DFT results

Al substituting for Ru at the coincidence interface of RuAl(110) with Ti(0001), one antisite atom per 1.26 nm², matched at 10:18 surface cells, rotated by 5.3°, Ti strained by -2.2% and -4.2% / DFT (r2SCAN) (remark: not checked against measurements; an idealized interface, with no sites tried inside the Ti; a lower structure may exist; a lower, rearranged form isn't counted; the conductor would break within itself first) / E_seg^FS, antisite from bulk RuAl to the RuAl fracture surface (negative = binding) -1.03 eV